Computed values

formula, space group, system, theory, remark, result
Bi2Sn4Se7, No. 12, mobile electrons, r2SCAN + spin-orbit coupling, "The undoped crystal's own electrons and holes change the coefficient by 10 μV/K or more up to 10²⁰ per cm³ at 300 K, up to 10²⁰ at 600 K and up to 10²¹ at 900 K, and the second set's often at heavier doping and lower temperature too. Those values hang on the overlap, and on giving electrons and holes the same relaxation time. r2SCAN can close a real gap. HSE06 gives these bands no gap", "Seebeck coefficient (1e+18 cm⁻³ doping, 600 K) -49 μV K⁻¹; Seebeck coefficient (1e+19 cm⁻³ doping, 600 K) -52 μV K⁻¹; Seebeck coefficient (1e+20 cm⁻³ doping, 600 K) -74 μV K⁻¹; Seebeck coefficient (1e+21 cm⁻³ doping, 600 K) -40 μV K⁻¹"
BaSrMgTeO6, No. 216, -, r2SCAN, signs depend on the cell's orientation, Pockels coefficient r41 -0.95 pm/V
SrSb2F12, No. 2, -, r2SCAN+rVV10, -, specific isochoric heat capacity cv at T = 298 K 0.542 J/(g K)
LiNb2O5, No. 63, -, r2SCAN, -, "O a-axis RMS displacement at 298 K 0.097 Å; square root of the b-axis mean-square displacement of O at 298 K 0.084 Å; u_rms,∥c(O, 298 K) 0.085 Å"